First-principles data

With r²SCAN, we obtain for wurtzite AlN with Y on 16.7% of the cation sites, with the dopants filling whole columns along c (stress-free, Al40Y8N48 cell, uniform polarization reversal through the layered hexagonal structure) a spontaneous polarization (half the charge switched along c) of 118.4 μC/cm².